SiSn (#51) was studied in LDA, where its wavenumber of the lowest-lying optical phonon at the Brillouin zone centre (negative if imaginary) equals 50.36 cm-1.
Within PBE, AgPd (#156) is found to have a D(E) averaged from about 0.2 eV below to about 0.2 eV above E$_F$ of 0.744 states/eV per atom and an average electron speed at the Fermi level of 4.252 10⁵ m/s.
Within PBE0@PBE, Al$_3$B$_5$N$_8$ (#25) (at 3 GPa) is found to have a theoretical energy gap of 5.02 eV.
Within rev-vdW-DF2, Pd6GeSi2 (P-6) is found to have a D(E) averaged from about 0.2 eV below to about 0.2 eV above E$_F$ of 0.221 states/eV per atom.